Calculated properties

According to ωB97M-V//ωB97X-D3(BJ), gaseous V((CH3)3CNH)Cl3 has a ground-state spin multiplicity of 2.